Simulation summary

w-aluminum nitride, Ru<sub>i</sub> defect, charge state +2 | HSE06 | Ru–N distance to the 3 nearest N neighbors 2.13 angstrom | radial force constant k<sub>r</sub> between Ru and each of its 3 nearest N neighbours 11.3 eV/Å² | d(Ru–N) for the 4th–6th nearest N atoms 2.20 angstrom | Ru–N stretching force constant for the 4th to 6th nearest N atoms 7.3 eV/Å² | Ru–Al distance to the 3 nearest Al neighbors 2.22 angstrom | radial force constant k<sub>r</sub> between Ru and each of its 3 nearest Al neighbours 15.0 eV/Å²